First-principles data

| crystal | symmetry | method | independent-particle birefringence Δn in the long-wavelength limit | index of refraction n(λ → ∞) at the independent-particle level |
|---|---|---|---|---|
| Hg2Sb4O5Br4 | P2_1/c | r²SCAN with independent particles and HSE06's gap, at long wavelengths | 0.251 | 2.15 |